DFT results

La2Se3 [Pnma] by HSE => computed band gap 1.1 eV [measured: La2Se3 (I-43d): band gap 2.3 eV]
SnSi [F-43m] by r²SCAN => net magnetic moment 0.0 μB per atom
Ga3PtSr2 [P-6m2] by r²SCAN => net magnetic moment 0.0 μB per atom
Sr3B2O6 [R-3c] by r2SCAN+rVV10 => formation energy -3.1 eV per atom